Calculated properties

1. MoSiB(010) surface (No. 63): r2SCAN specific surface energy 1.3 J/m^2
2. Zn₁₆Si₁₆Sb₃₁O(100) surface (No. 5): r2SCAN specific surface energy 0.6 J/m^2
3. Ni₁₇Ca₅Ge₈(021) surface (No. 38), spin polarisation off: r2SCAN specific surface energy 1.4 J/m^2
4. Mg₃AuAl₄(HPO₄)₄(PO₄)₄·8H₂O(100) surface (No. 1): r2SCAN (remark: may be polar) specific surface energy 0.7 J/m^2
5. Y₂Te₅(010) surface (No. 63): r2SCAN+rVV10 specific surface energy 0.2 J/m^2
6. AlLu₁₅O₁₆Se₈(130) surface (No. 8): r2SCAN specific surface energy 0.9 J/m^2
7. Ti₃CBi(100) surface (No. 221): r2SCAN+rVV10 specific surface energy 1.4 J/m^2
8. K2(NO2)(NO3) (Ima2), (010) surface: r2SCAN specific surface energy 0.2 J/m^2